{"formula": "WMoAl10", "sg": "P312", "case": "Zn substituting for Al (site 1 of 5), 1 in 30", "xc": "r²SCAN", "substitutional energy [eV]": 0.6}
{"formula": "Mg3Zn2Sn", "sg": "P4/mmm", "case": "(110) surface, 7.0 Å film", "xc": "r²SCAN", "DOS near E_F (about ±0.2 eV) [states/eV per atom]": 0.349}
{"formula": "americium oxychloride", "sg": "P4/nmm, #129", "case": "(100) surface plane, 3.9-Å-thick slab", "xc": "HSEsol", "remark": "doubtful: the result may have an error that comes from the set-up or the analysis", "maximum spin magnetic moment on a single atom [μ_B]": 5.234}
{"formula": "La3NPBi", "sg": "P21/m", "case": "(010) surface, 6.5 Å film", "xc": "PBEsol", "DOS near E_F (about ±0.2 eV) [states/eV per atom]": 0.360}